Simulation summary

At the DFT-r2SCAN level, cubic lithium antimonide (space group #225) (remark: without LO-TO splitting) shows a highest Γ-point phonon frequency of 345 cm⁻¹.
According to DFT-PBEsol, hexagonal AlInN₂Zr₄ (space group #187) (+1% biaxial strain parallel to (0001)) has a strain perpendicular to the (0001) plane of -0.797 %.